DFT results

Calculations on CaLaPd2Cu2 (space group P-3m1) with r2SCAN yield a principal component of the electric field gradient at the calcium site of -0.99 ×10²¹ V/m², an asymmetry parameter of the electric field gradient at Ca of 0.00, an abs(C<sub>Q</sub>) for Ca of 0.975 MHz, a highest-frequency Ca NQR line of 0.209 MHz, a principal component of the electric field gradient at the lanthanum site of -4.02 ×10²¹ V/m² and an asymmetry parameter of the electric field gradient at La of 0.00. Calculations on TiVGeC (space group #187) with r2SCAN yield a principal component of the electric field gradient at the titanium site of 1.34 ×10²¹ V/m², an asymmetry parameter of the electric field gradient at Ti of 0.00, an abs(C<sub>Q</sub>) for Ti of 7.99 MHz, a highest-frequency Ti NQR line of 1.71 MHz, a principal component of the electric field gradient at the vanadium site of 0.20 ×10²¹ V/m² and an asymmetry parameter of the electric field gradient at V of 0.00.